Computed values

CuZnSb2 (Amm2) by HSE06 (remark: doubtful: it includes the strain energy of another functional's geometry) => formation energy 0.03 eV/atom
Sn2GeSi (Cm) by rSCAN (remark: doubtful) => mean Fermi velocity 8.850 10⁵ m/s
Zn2MgBeS4 (P-42m), -0.5% isotropic strain within the (100) plane by r2SCAN => lattice constant c 5.235 Å, density 3.225 g/cm³, mean distance to the nearest neighbour 2.228 Å, shortest distance from S to its first shell of neighbours 2.149 Å, longest distance from S to its first shell of neighbours 2.406 Å, strain normal to the (100) plane 0.551 %
Pd9Al2Mn (P-3m1) by rVV10 (remark: doubtful: it includes the strain energy of another functional's geometry) => formation energy -0.42 eV/atom
GaB2AlN3As (Pm) by HSE06 (remark: doubtful: the cell and its end members may not have kept one structure) => energy of mixing from Ga3AlN3As and B3AlN3As in the Pm structure 103.9 meV/atom
Ca2NiPtGa (Imm2) by MS-PBEl => formation energy -0.62 eV/atom
YLaSe3 (Pnma) by mBEEF => hole mass (harmonic mean over directions) 0.523 m_e
IrNi3Ta2 (R-3m), in the unit cell of Ta2CoNi3 by HSE06 => theoretical band gap 0.00 eV
WTiZr (Imma) by SCAN (remark: doubtful: it includes the strain energy of another functional's geometry) => formation energy -0.04 eV/atom
Ge2Sn4SiC (Amm2), -1.6% uniaxial strain along [100] by HSE06 => lowest optical phonon at the zone centre (negative if imaginary) 45.81 cm⁻¹
Ba2CsF5 (I4/mmm) by HISS => theoretical smallest direct gap 8.902 eV
Sc4PAsBi2 (P2/m), at 1.5 GPa by MS-B86bl => density of states within about 0.2 eV of the Fermi level 0.244 states/eV per atom
ZrSe3 (P21/m), -3% biaxial strain in the (001) plane by GFN1-xTB (tight binding) => theoretical band gap 0.00 eV [experiment: unstrained ZrSe3 (ZrSe3 type, P21/m): optical gap 1.25 eV]
Pt2YSi2 (I4/mmm) by r2SCAN => density of states within about 0.2 eV of the Fermi level 0.516 states/eV per atom
CuIr2Ba (R3m), -2.4% isotropic strain within the (0001) plane by PBEsol => density of states within about 0.2 eV of the Fermi level 0.972 states/eV per atom, mean Fermi velocity 2.783 10⁵ m/s, energy relative to the unstrained cell 31.68 meV/atom, mean in-plane stress, positive in tension -9.777 GPa
HfRuRhGa (F-43m), +4.5% biaxial strain in the (001) plane, other dimensions held by HSE06 => lowest optical phonon at the zone centre (negative if imaginary) 138.8 cm⁻¹